First-principles data

crystal & system & experimental value & theory & theoretical E$_{gap}$ [eV] \\
\hline
CuAu-type CuInS$_{2}$ & +1% [110] uniaxial strain, lateral dimensions fixed & unstrained CuInS2 (chalcopyrite, I-42d): band gap = 1.53 eV & HSE06 & 1.21 \\